First-principles data

Calculations on Sc2CoZn (space group P4/mmm) with r2SCAN yield a maximum local moment m_max of 1.38 μB, a magnetization of 0.00 T, a magnitude of the spin polarisation P at the Fermi energy of 0.00 % and a ferromagnetic stabilization energy relative to the lowest competing magnetic order of -12 meV per magnetic atom.
Calculations on L10 CuAu (space group P4/mmm) with r2SCAN yield a net magnetization of 0.00 μ_B/atom.
With PBEsol, we obtain for Ti2GaN MAX phase an enthalpy of formation of -1.34 eV atom⁻¹.
Calculations on CuAlTeSe (space group I212121) with HSE06 yield a calculated minimum direct band gap of 1.83 eV and a calculated E_g (with SOC) of 1.67 eV.